At the r2SCAN and r2SCAN+rVV10 level, CsAlBr4 [Pnma] (remark: has imaginary modes) shows an electronic permittivity of 2.76, a refractive index of 1.66, a birefringence of 0.006, a reflectance below the gap of 0.062, an electronic polarisability of 19.3 Å³ per formula unit and a highest polar longitudinal frequency of 438 cm-1.
According to r2SCAN, ZnP<sub>2</sub> (zinc diphosphide) [Pna2<sub>1</sub>] (at 600 kelvin) has a cubic forces at classical thermal displacements percent of harmonic of 23, a four phonon percent of heat carrying phonons scattering of 11 and a tunnelling percent of conductivity of 1.
According to r2SCAN + spin-orbit coupling, holes in BaLu2O4 [Pnma] has a Seebeck coefficient at 900 K (doping 1e+18 per cm³) of 809 μV/K, a Seebeck coefficient at 900 K (doping 1e+19 per cm³) of 611 μV/K, a Seebeck coefficient at 900 K (doping 1e+20 per cm³) of 413 μV/K and a Seebeck coefficient at 900 K (doping 1e+21 per cm³) of 219 μV/K.
At the r2SCAN+U level, CoMn(PO4)2 [P21/m] (at 600 K) shows a cubic forces at classical thermal displacements percent of harmonic of 19, a four phonon percent of heat carrying phonons scattering of 13 and a tunnelling percent of conductivity of 19.
At the HSE06 + spin-orbit coupling level, free holes in ordered AgIn<sub>0.5</sub>Ga<sub>0.5</sub>Se<sub>2</sub> [I-4] shows a highest power factor over relaxation time (with a coefficient of at least 100 microvolt per K, 300 K) of 6.7 ×10¹⁰ W/(m K² s).
At the r2SCAN+rVV10 level, MnThTe<sub>3</sub> [Cmcm] (at 300 kelvin) shows a median speed (heat carriers along the best direction) of 1.6 km/s and a median lifetime (heat carriers along the best direction) of 5.4 ps.
According to r2SCAN, ScPdGa [Pnma] has a superconducting temperature at other mu star (0.10) of 2.2 K and a superconducting temperature at other mu star (0.16) of 0.98 K.
According to r2SCAN, Sm<sub>3</sub>BeCrS<sub>7</sub> [P6<sub>3</sub>] has a rms displacement along one axis at 298 K (Sm) of 0.089 Å, a rms displacement along one axis at 298 K (Be) of 0.097 Å, a rms displacement along one axis at 298 K (Cr) of 0.076 Å and a rms displacement along one axis at 298 K (S) of 0.087 Å.
According to HSE06 + spin-orbit coupling, conduction electrons in ordered MgTe<sub>0.5</sub>Se<sub>0.5</sub> [P3m1] has a highest power factor over relaxation time (300 K) of 1.9 ×10¹⁰ W/(m K² s), a highest power factor over relaxation time (600 K) of 5.2 ×10¹⁰ W/(m K² s) and a highest power factor over relaxation time (900 K) of 9.3 ×10¹⁰ W/(m K² s).
At the r2SCAN level, Al<sub>3</sub>Sn(BO<sub>3</sub>)<sub>4</sub> [R32] shows a magnetic moment of 0.00 μB/atom.
According to r2SCAN + spin-orbit coupling, conduction electrons in TlBF<sub>4</sub> (thallium tetrafluoroborate) [Pnma] has a highest power factor over relaxation time (300 K) of 8.1 ×10¹⁰ W/(m K² s), a highest power factor over relaxation time (600 K) of 22 ×10¹⁰ W/(m K² s) and a highest power factor over relaxation time (900 K) of 29 ×10¹⁰ W/(m K² s).
At the r2SCAN and HSE06 level, Ca<sub>2</sub>AgCuF<sub>8</sub> [P-1] shows a highest polar longitudinal frequency of 550 cm-1.
At the r2SCAN+U level, Mn2CrO4 [C2/c] shows a rms displacement along one axis at 298 K (Mn) of 0.071 Å, a rms displacement along one axis at 298 K (Cr) of 0.062 Å and a rms displacement along one axis at 298 K (O) of 0.075 Å.
According to r2SCAN, InRhF6 [R-3] (at 300 K) has a lattice thermal conductivity within one 100 nm grain (a) of 5.1 W/(m K), a lattice thermal conductivity within one 100 nm grain (b) of 5.1 W/(m K) and a lattice thermal conductivity within one 100 nm grain (c) of 7.4 W/(m K).
At the r2SCAN level, CaZrO<sub>3</sub> (calcium zirconate) [Cmcm] (at 300 kelvin) shows a lattice thermal conductivity within one 100 nm grain (a) of 9.8 W/(m K), a lattice thermal conductivity within one 100 nm grain (b) of 2.7 W/(m K) and a lattice thermal conductivity within one 100 nm grain (c) of 4.6 W/(m K).
At the r2SCAN level, NdTm<sub>3</sub>S<sub>6</sub> [P2<sub>1</sub>/m] shows a Frohlich binding (hole) of 61 meV and a Frohlich binding (electron) of 57 meV.